First-principles data

Within AM05, the (10-10) face of rhombohedral ordered PbS0.5Se0.25Te0.25 in R-3m (5.0 Å thick film) is found to have an IP of 4.75 eV. The (11-20) face of rhombohedral AsB4P2Sb in R3m (6.7 Å thick film) was studied in r2SCAN meta-GGA, where its IP equals 5.35 eV. A neutral Sb monovacancy (VSb) in a sheet of ClSbTe (36-atom supercell) was studied in DFT-LDA (remark: doubtful), where its IP equals 5.45 eV. Within HSEsol, the (100) face of orthorhombic ordered Cd0.8Hg0.2Se0.2Te0.8 in Imm2 (9.1 Å thick film) is found to have an IP of 5.83 eV. Within HSE12, a (001) film of CsLiPbSe2 (roughly 10 angstroms thick, using the ordered phase's crystallographic axes, outermost cesium atoms replaced by rubidium) is found to have an IP of 4.41 eV. The (100) surface of BeZn2SSe2 in Imm2 (3.8 Å film) was studied in DFT (PBEsol), where its IP equals 5.79 eV. Within HISS, the (110) face of cubic Cl6CsV in F-43m (7.1 Å thick film) is found to have an IP of 8.60 eV. Within r2SCAN+D3(BJ), a sheet of monoclinic ordered Hf0.8Zr0.2S2 in C2/m (1L nanosheet) is found to have an IP of 6.71 eV.